[PBEsol+U] scheelite-type UGeO4(001), 8.2 Å slab (remark: doubtful: it includes the strain energy of another functional's geometry): E_surf = 0.50 J/m²
[HSE06 hybrid DFT] tetragonal ordered Sr0.5Ca0.5O(110) (P4/mmm), 12.4 Å slab: E_surf = 0.55 J/m²
[optB88-vdW] trigonal C3 Ta1 Ti2(10-10) (P-3m1), 10.7 Å slab (remark: doubtful: it includes the strain energy of another functional's geometry): E_surf = 4.01 J/m²
[vdW-DF3-opt2] orthorhombic Al5 Mo1 Ru6(001) (Immm), 12.7 Å slab (remark: doubtful: it includes the strain energy of another functional's geometry): E_surf = 2.54 J/m²
[HSE12s] monoclinic Se1 Sr6 Te5(010) (C2/m), 13.9 Å slab (remark: doubtful: it includes the strain energy of another functional's geometry): E_surf = 0.59 J/m²
[AM05] monoclinic Mo1 N7 Ti4 Zr2(001) (C2/m), 13.5 Å slab (remark: doubtful: it includes the strain energy of another functional's geometry): E_surf = 2.05 J/m²
[HSE06 hybrid DFT] trigonal Cr1 Fe3 Sb4(10-10) (P-3m1), 10.2 Å slab (remark: doubtful: it includes the strain energy of another functional's geometry): E_surf = 0.40 J/m²
[r2SCAN meta-GGA] monoclinic Ni4 O5 Zn1(100) (C2/m), 4.3 Å slab (remark: not the ground state; doubtful): E_surf = 2.43 J/m²
[HSE06 hybrid DFT] tetragonal ordered CoIn0.2Al0.8(110) (P4/mmm), 8.0 Å slab (remark: doubtful: it includes the strain energy of another functional's geometry): E_surf = 2.22 J/m²
[HSE06 hybrid DFT] monoclinic Cs1 Se2 Te1 Tl1(010) (C2/m), 8.1 Å slab (remark: doubtful: it includes the strain energy of another functional's geometry): E_surf = 0.21 J/m²
[HSE06 hybrid DFT] monoclinic F1 N5 Y6(010) (C2/m), 15.5 Å slab (remark: doubtful: it includes the strain energy of another functional's geometry): E_surf = 2.52 J/m²
[PBEsol+D3(BJ)] tetragonal As1 Np1 S1(100) (P4/nmm), 9.5 Å slab (remark: doubtful: it includes the strain energy of another functional's geometry): E_surf = 1.99 J/m²
[r2SCAN meta-GGA] tetragonal Al8 In1(100) (I4/mmm), 8.8 Å slab (remark: doubtful: it includes the strain energy of another functional's geometry): E_surf = 0.84 J/m²
[DFT (PBEsol)] scheelite-type europium(II) molybdate(001), 5.8 Å slab: E_surf = 0.52 J/m²
[rigid-ion Morse (force field)] Rh2O3(II)-type ferric oxide(100) (Pbcn), 13.8 Å slab: E_surf = 3.46 J/m²; vs expt.: Fe2O3 (haematite, R-3c): mean surface energy 1.357 J/m² (surface free energy in vacuo)
[r²SCAN+rVV10] TiMn2O6 (P-31m), (10-10) surface, 4.1 Å film (remark: not the ground state; doubtful: it includes the strain energy of another functional's geometry): E_surf = 2.62 J/m²